Simulation summary

Sr<sub>2</sub>ZnTeO<sub>6</sub> [C2/m, no. 12] by r2SCAN => electron mass (along b) 0.34 m_e, electron mass (at 20° from the normal to the bc plane) 0.38 m_e, electron mass (at 20° from c) 0.39 m_e
CaNi<sub>6</sub>Zn<sub>6</sub> [Immm, no. 71] by r2SCAN => shear modulus 54.6 GPa, Young's modulus 144 GPa, Poisson ratio 0.32, density 7.60 g/cm³, hydrostatic bulk modulus 131 GPa, universal anisotropy index 0.44
La<sub>2</sub>Cr<sub>2</sub>C<sub>3</sub> [C2/m, no. 12] by r2SCAN with spin–orbit coupling => magnetic anisotropy constant 0.31 MJ/m³, magnetic anisotropy energy 0.10 meV per magnetic atom
Y<sub>2</sub>Ag<sub>3</sub>Zn [Fmmm, no. 69] by r2SCAN => interband ε2 (3 eV) 6.0, interband ε2 (5 eV) 5.2